[a test of r²SCAN+rVV10's magnetic order (no splitting calculated)] 3R-NbS2: mean AM spin splitting at the HSE06 level = 0.000 eV
[a study of an altermagnet's splitting in HSE06 (with r²SCAN+rVV10's k-mesh correction)] K2CuNiCl6 in No. 14 (remark: from a coarse k-mesh): mean AM spin splitting at the HSE06 level = 0.026 eV